First-principles data

hexagonal Ru in P63/mmc, shear displacement of 1/3[-12-10] across the (10-10) slip plane, under 3% tensile strain along the plane's normal, counting the work against that constant stress by PBEsol on r2SCAN geometries (remark: not checked against measurements) -> unstable stacking energy, atoms relaxed only perpendicular to the fault plane 934 mJ/m²
OSG network (SiCOH) of composition Si32C16O48H32 whose bridging units are 25% CH2, reaction Si-C + H2O → Si-OH + H-C of one molecule with one Si-C bond, at one 1.87 Å bond picked as typical, with the attacked Si bonded to 2 O and 2 C, and the leaving C to 2 H and 2 Si at angles of 108°, 108° and 120° to the bond, before the molecule comes by r2SCAN+rVV10 (remark: the glass is a bond-switching model) -> QTAIM charge of the attacked Si center 3.03 e, atoms-in-molecules (AIM) net charge of the leaving carbon -1.44 e
amorphous SiO2 surface bearing 4.1 Si-CH3 groups per square nanometer, etch step (*O)3Si(CH3) + HF(g) + NH3(g) → (*O)3SiF + CH4(g) + NH3(g) (HF replacing CH3, with NH3 as the proton's relay), at the Si that starts bonded to O at 1.61, O at 1.64, O at 1.66 and C at 1.84 Å, whose 1.84 Å bond breaks, 1.45 nm² cell by r2SCAN+rVV10 (remark: not checked against measurements; may include the release of crowding strain; one patch of a glass that a learned potential made; one site of one small amorphous model) -> E(separated products) − E(separated reactants) -1.71 eV, reaction energy ΔEr (free reactants to adsorbed products, desorption excluded) -2.02 eV, desorption energy E_des of both gas-phase products 0.31 eV
amorphous In-Ga-Zn-O (In:Ga:Zn = 3:1:1), O atom (bonded to 2 In, 1 Ga and 1 Zn at 1.86 to 2.30 Å), defect-free, quenched sample 3 by DFT (r2SCAN) (remark: such values missed their lab check; a learned potential made the glass) -> ¹⁷O NMR quadrupolar coupling parameter C_Q -2.42 MHz, EFG asymmetry parameter η 0.70